HSE gives C15H20N2O (space group Cc, #9) a calculated minimum direct energy gap of 4.36 eV and a bandgap calculated with spin–orbit coupling (SOC) of 4.33 eV. HSE predicts that CuRb2CsO2 (space group I4/mmm, #139) has a calculated minimum direct energy gap of 2.84 eV and a bandgap calculated with spin–orbit coupling (SOC) of 2.82 eV. HSE predicts that Mg2MnP2O8 (space group P2_1/c, #14) has a calculated minimum direct energy gap of 5.20 eV. HSE predicts that CsFeBP2O9H (space group P2_1/c, #14) has a calculated minimum direct energy gap of 4.17 eV. HSE predicts that PTeS3 (space group P2_1/c, #14) has a calculated minimum direct energy gap of 1.87 eV, a bandgap calculated with spin–orbit coupling (SOC) of 1.81 eV and a calculated minimum vertical band gap in the presence of SOC of 1.89 eV. r²SCAN+rVV10 gives PaAcSr2Sb4 (space group P2/m, #10) a calculated minimum direct energy gap of 0.51 eV and a bandgap calculated with spin–orbit coupling (SOC) of 0.27 eV. HSE gives CuRbO2 (space group Cmcm, #63) a calculated minimum direct energy gap of 3.42 eV and a bandgap calculated with spin–orbit coupling (SOC) of 3.02 eV. r²SCAN+U gives Mn7Si3O14 (space group P2_1, #4) a calculated minimum direct energy gap of 1.03 eV. HSE gives Cs3Ac3PuO8 (space group R-3m) a calculated minimum direct energy gap of 3.24 eV. r²SCAN+rVV10 gives AgBa2O2Cl (space group R-3m, #166) a calculated minimum direct energy gap of 3.03 eV. HSE predicts that CuAsSe2 (space group Pnma, #62) has a calculated minimum direct energy gap of 0.94 eV and a bandgap calculated with spin–orbit coupling (SOC) of 0.92 eV. HSE predicts that Rb3Os2Br9 (space group P63/mmc) has a calculated minimum direct energy gap of 1.76 eV, a bandgap calculated with spin–orbit coupling (SOC) of 1.45 eV and a calculated minimum vertical band gap in the presence of SOC of 1.57 eV. HSE gives ZnMgKCl5 (space group C2/c, #15) a calculated minimum direct energy gap of 6.04 eV and a bandgap calculated with spin–orbit coupling (SOC) of 6.03 eV. HSE predicts that C6H10Cl2N2 (space group C2/c, #15) has a calculated minimum direct energy gap of 5.36 eV and a bandgap calculated with spin–orbit coupling (SOC) of 5.33 eV. r²SCAN+rVV10 predicts that HoRb3Sb2Te6 (space group C2/m, #12) (remark: 4f levels left out) has a calculated minimum direct energy gap of 1.73 eV, a bandgap calculated with spin–orbit coupling (SOC) of 1.47 eV and a calculated minimum vertical band gap in the presence of SOC of 1.61 eV. r²SCAN+U+rVV10 gives MnHgNaCl5 (space group C2/c, #15) a calculated minimum direct energy gap of 2.42 eV and a bandgap calculated with spin–orbit coupling (SOC) of 2.40 eV.